Ta(100) on a monoclinic ZrO2(11-1) substrate / r2SCAN+rVV10 (remark: this method failed a lab check: work of separation) / work of separation: 2.40 J/m²
Pbcn Mo2C(101) on R-3m NaYS2(0001) / r2SCAN+rVV10 (remark: this method failed a lab check: work of separation) / work of separation: 1.07 J/m²
Ni3Se2(01-12) on a PbBi2S4(001) substrate / r2SCAN+rVV10 (remark: this method failed a lab check: work of separation) / work of separation: 0.710 J/m²
SrTiN2(001) on an InVO4(011) substrate / r2SCAN+rVV10 / work of separation: 0.919 J/m² / shortest distance across: 2.44 Å / interface dipole: -3.53 eV